Calculated properties

At the r²SCAN level, largely disordered Ca3Ru on amorphous HfO2, with 4.5 interfacial O atoms per nm² (remark: a learned potential made the glass) shows a vacuum WF of the gate electrode with the dielectric removed of 2.866 eV.
At the r²SCAN level, crystalline MoTaN2 on amorphous HfO2, with 2 interfacial O atoms per nm² (remark: a learned potential made the glass) shows a vacuum WF of the gate electrode with the dielectric removed of 4.856 eV and a work of separation with slabs frozen at the interface geometry of 3.600 J m-2.
At the r²SCAN level, largely disordered MoTl on amorphous ZrO2, with 7 interfacial O atoms per nm² (remark: a learned potential made the glass) shows a vacuum WF of the gate electrode with the dielectric removed of 4.634 eV.
At the r²SCAN level, FeNb on amorphous HfO2 (remark: a learned potential made the glass) shows a vacuum WF of the gate electrode with the dielectric removed of 3.778 eV and a work of separation with slabs frozen at the interface geometry of 2.837 J m-2.
According to r²SCAN, crystalline W3HfN4 on amorphous Al2O3 (remark: a learned potential made the glass) has a vacuum WF of the gate electrode with the dielectric removed of 4.548 eV and a work of separation with slabs frozen at the interface geometry of 1.436 J m-2.
At the r²SCAN level, crystalline WZn on amorphous HfO2 (remark: a learned potential made the glass) shows a vacuum WF of the gate electrode with the dielectric removed of 4.124 eV and a work of separation with slabs frozen at the interface geometry of 2.337 J m-2.
At the r²SCAN level, crystalline Ti on amorphous ZrO2 (remark: a learned potential made the glass) shows a vacuum WF of the gate electrode with the dielectric removed of 3.989 eV and a work of separation with slabs frozen at the interface geometry of 5.092 J m-2.
According to r²SCAN, Al3Pt on amorphous HfO2 (remark: a learned potential made the glass) has a vacuum WF of the gate electrode with the dielectric removed of 4.145 eV and a work of separation with slabs frozen at the interface geometry of 2.216 J m-2.
At the r²SCAN level, largely disordered HfPt on amorphous HfO2, with 7 interfacial O atoms per nm² (remark: a learned potential made the glass) shows a vacuum WF of the gate electrode with the dielectric removed of 4.657 eV.
At the r²SCAN level, Mo on amorphous Al2O3 (remark: a learned potential made the glass) shows a vacuum WF of the gate electrode with the dielectric removed of 4.063 eV and a work of separation with slabs frozen at the interface geometry of 2.121 J m-2.
According to r²SCAN, Pt3Bi on amorphous ZrO2 (remark: a learned potential made the glass) has a vacuum WF of the gate electrode with the dielectric removed of 4.215 eV and a work of separation with slabs frozen at the interface geometry of 0.568 J m-2.
At the r²SCAN level, In3Ca on amorphous Al2O3 (remark: a learned potential made the glass) shows a vacuum WF of the gate electrode with the dielectric removed of 2.769 eV and a work of separation with slabs frozen at the interface geometry of 1.485 J m-2.
According to r²SCAN, crystalline Zr3Hf on amorphous HfO2, with 2 interfacial O atoms per nm² (remark: a learned potential made the glass) has a vacuum WF of the gate electrode with the dielectric removed of 3.729 eV and a work of separation with slabs frozen at the interface geometry of 3.626 J m-2.
At the r²SCAN level, largely disordered ZnZr on amorphous HfO2 with 4.5 O/nm² between them (remark: a learned potential made the glass) shows a vacuum WF of the gate electrode with the dielectric removed of 4.007 eV.
At the r²SCAN level, Pt3Al on amorphous Al2O3 (remark: a learned potential made the glass) shows a vacuum WF of the gate electrode with the dielectric removed of 4.954 eV and a work of separation with slabs frozen at the interface geometry of 1.527 J m-2.
At the r²SCAN level, largely disordered Ba3Pt on amorphous ZrO2, with 2 interfacial O atoms per nm² (remark: a learned potential made the glass) shows a vacuum WF of the gate electrode with the dielectric removed of 2.624 eV and a work of separation with slabs frozen at the interface geometry of 3.186 J m-2.
At the r²SCAN level, crystalline Ir3W on amorphous Al2O3, with 7 interfacial O atoms per nm² (remark: a learned potential made the glass) shows a vacuum WF of the gate electrode with the dielectric removed of 6.224 eV and a work of separation with slabs frozen at the interface geometry of 1.582 J m-2.
At the r²SCAN level, crystalline CuRe on amorphous Al2O3, with 2 interfacial O atoms per nm² (remark: a learned potential made the glass) shows a vacuum WF of the gate electrode with the dielectric removed of 5.337 eV and a work of separation with slabs frozen at the interface geometry of 1.834 J m-2.
At the r²SCAN level, crystalline Hf3ZrN4 on amorphous Al2O3, with 2 interfacial O atoms per nm² (remark: a learned potential made the glass) shows a vacuum WF of the gate electrode with the dielectric removed of 4.598 eV and a work of separation with slabs frozen at the interface geometry of 3.766 J m-2.
According to r²SCAN, RhRu on amorphous HfO2 (remark: a learned potential made the glass) has a vacuum WF of the gate electrode with the dielectric removed of 4.557 eV and a work of separation with slabs frozen at the interface geometry of 1.872 J m-2.
According to r²SCAN, largely disordered IrTl on amorphous HfO2 with 4.5 O/nm² between them (remark: a learned potential made the glass) has a vacuum WF of the gate electrode with the dielectric removed of 4.280 eV.
At the r²SCAN level, crystalline Zr3AlN4 on amorphous HfO2, with 7 interfacial O atoms per nm² (remark: a learned potential made the glass) shows a vacuum WF of the gate electrode with the dielectric removed of 5.136 eV.
According to r²SCAN, crystalline W3YC4 on amorphous Al2O3, with 4.5 interfacial O atoms per nm² (remark: a learned potential made the glass) has a vacuum WF of the gate electrode with the dielectric removed of 3.935 eV.
At the r²SCAN level, crystalline Hf3TaN4 on amorphous HfO2, with 2 interfacial O atoms per nm² (remark: a learned potential made the glass) shows a vacuum WF of the gate electrode with the dielectric removed of 4.871 eV and a work of separation with slabs frozen at the interface geometry of 4.458 J m-2.
According to r²SCAN, Ir3Mg on amorphous HfO2 (remark: a learned potential made the glass) has a vacuum WF of the gate electrode with the dielectric removed of 3.548 eV and a work of separation with slabs frozen at the interface geometry of 2.985 J m-2.
According to r²SCAN, Ti3Mn on amorphous HfSiO4 (remark: a learned potential made the glass) has a vacuum WF of the gate electrode with the dielectric removed of 3.419 eV and a work of separation with slabs frozen at the interface geometry of 3.067 J m-2.
At the r²SCAN level, largely disordered Al3Pt on amorphous ZrO2 with 7 O/nm² between them (remark: a learned potential made the glass) shows a vacuum WF of the gate electrode with the dielectric removed of 4.399 eV.
At the r²SCAN level, MgNi on amorphous HfO2 (remark: a learned potential made the glass) shows a vacuum WF of the gate electrode with the dielectric removed of 3.428 eV and a work of separation with slabs frozen at the interface geometry of 2.007 J m-2.
At the r²SCAN level, AlSc on amorphous HfSiO4 (remark: a learned potential made the glass) shows a vacuum WF of the gate electrode with the dielectric removed of 2.984 eV and a work of separation with slabs frozen at the interface geometry of 2.255 J m-2.
According to r²SCAN, crystalline TiW on amorphous ZrO2 with 7 O/nm² between them (remark: a learned potential made the glass) has a vacuum WF of the gate electrode with the dielectric removed of 5.260 eV and a work of separation with slabs frozen at the interface geometry of 3.670 J m-2.
According to r²SCAN, crystalline Ti3WN4 on amorphous HfO2 (remark: a learned potential made the glass) has a vacuum WF of the gate electrode with the dielectric removed of 3.051 eV and a work of separation with slabs frozen at the interface geometry of 1.862 J m-2.
According to r²SCAN, TcZr on amorphous HfO2 (remark: a learned potential made the glass) has a vacuum WF of the gate electrode with the dielectric removed of 3.503 eV and a work of separation with slabs frozen at the interface geometry of 3.214 J m-2.